First-principles data

[r2SCAN+rVV10 with PBEsol's Born charges and ε∞] Mg-doped SrZrO3 perovskite (1 Mg replacing Sr per 8 f.u.), relaxed to zero stress, space group Pm, pseudocubic a ≤ b ≤ c, monodomain at 0 K, strain clamped (remark: this method missed its lab check; the cell is polar, so this may be a frozen ferroelectric's response): lowest principal static dielectric constant = 27.4, median eigenvalue of the static permittivity tensor εs = 31.1, largest principal zero-frequency dielectric constant = 33.1
[PBEsol] rutile TiO2 codoped with 1 Ga_Ti and 1 Sb_Ti per 16 f.u., lowest-energy supercell configuration found, free of stress, orthorhombic Fmm2, undistorted rutile cell axes a ≤ b, single domain at 0 K, clamped cell (remark: the same calculation in r2SCAN+rVV10 missed its lab check; a very soft mode makes the permittivity uncertain along one axis; functionals disagree over twofold along one direction; the cell is polar, so this may be a frozen ferroelectric's response; its symmetry isn't settled; undoped rutile TiO2 comes out much too soft): lowest principal static dielectric constant = 1000, median eigenvalue of the static permittivity tensor εs = 1650, largest principal zero-frequency dielectric constant = 2990
[r2SCAN+rVV10 with PBEsol's Born charges and ε∞] perovskite SrHfO3 with 2 K for Sr and 1 O vacancy in 8 formula units, lowest arrangement found, stress-free, space group Pm, pseudocubic axes a ≤ b ≤ c, single domain at 0 K and fixed strain (remark: this method missed its lab check): lowest principal static dielectric constant = 23.9, median eigenvalue of the static permittivity tensor εs = 24.9, largest principal zero-frequency dielectric constant = 27.2
[LDA] Ruddlesden-Popper Sr5Ti4O13 with 2 La for Sr and 2 Al for Ti in 2 formula units, lowest arrangement found, stress-free, space group P-1, the ideal Ruddlesden-Popper cell's axes a ≤ b, single domain at 0 K and fixed strain (remark: the same calculation in r2SCAN+rVV10 missed its lab check): lowest principal static dielectric constant = 27.9, median eigenvalue of the static permittivity tensor εs = 58.5, largest principal zero-frequency dielectric constant = 61.4